{"formula": "SrBiO3", "sg": "R3", "xc": "r2SCAN meta-GGA", "centroid of the Sr-projected phonon DOS [cm-1]": 139, "centroid of the Bi-projected phonon DOS [cm-1]": 127, "centroid of the O-projected phonon DOS [cm-1]": 346}
{"formula": "hexagonal Rb2MnF6", "case": "at a temperature of 300 K", "xc": "r2SCAN+U", "100 × F_cubic/F_harmonic at classical thermal displacements": 20, "four-phonon scattering as a percentage of all scattering of heat-carrying phonons": 26, "percentage contribution of tunneling to thermal conductivity": 24}
{"formula": "YMnGeO5", "sg": "P-1", "xc": "r2SCAN+U", "Y a-axis RMS displacement at 298 K [Å]": 0.070, "b-axis RMS displacement of Y at 298 K [Å]": 0.077, "root-mean-square displacement of yttrium along the c axis at 298 K [Å]": 0.078, "Mn a-axis RMS displacement at 298 K [Å]": 0.071, "b-axis RMS displacement of Mn at 298 K [Å]": 0.065, "root-mean-square displacement of manganese along the c axis at 298 K [Å]": 0.060}
{"formula": "Li2ZnGeO4", "sg": "Pc", "xc": "r2SCAN meta-GGA", "remark": "signs depend on the cell's orientation", "e11 [C/m²]": -0.92, "e12 [C/m²]": 0.40, "e13 [C/m²]": 0.44, "e15 [C/m²]": 0.04, "e24 [C/m²]": -0.04, "e26 [C/m²]": 0.32}
{"formula": "SiTeSe", "sg": "C2/m", "xc": "r2SCAN+rVV10", "percentage change in lattice constant a for a volume change of 1%": 0.47, "Δb/b (%) per 1% ΔV/V": 0.08, "percent expansion of the c axis for 1% volume expansion": 0.36}
{"formula": "Al5P3S3", "sg": "Pmm2", "case": "at a temperature of 600 K", "xc": "r2SCAN meta-GGA", "phonon thermal conductivity [W m⁻¹ K⁻¹]": 11, "isotopically pure κph [W m⁻¹ K⁻¹]": 11, "phonon thermal conductivity for a grain size of 100 nm [W m⁻¹ K⁻¹]": 6.8, "lattice heat diffusivity [mm²/s]": 6.0, "isochoric heat capacity Cv [MJ/(m³ K)]": 1.85, "heat-capacity-weighted anharmonic phonon linewidth as a percentage of frequency": 1.3}
{"formula": "LaMoO4", "sg": "C2/c", "xc": "r2SCAN+U", "O a-axis RMS displacement at 298 K [Å]": 0.091, "b-axis RMS displacement of O at 298 K [Å]": 0.089, "root-mean-square displacement of oxygen along the c axis at 298 K [Å]": 0.089}
{"formula": "cubic PbZrO3", "sg": "Pm-3m", "case": "electron transport", "xc": "r2SCAN + SOC", "Seebeck coefficient at 900 K and a carrier concentration of 1e+18 cm⁻³ [μV K⁻¹]": -598, "Seebeck coefficient at 900 K and a carrier concentration of 1e+19 cm⁻³ [μV K⁻¹]": -401, "Seebeck coefficient at 900 K and a carrier concentration of 1e+20 cm⁻³ [μV K⁻¹]": -212, "Seebeck coefficient at 900 K and a carrier concentration of 1e+21 cm⁻³ [μV K⁻¹]": -79}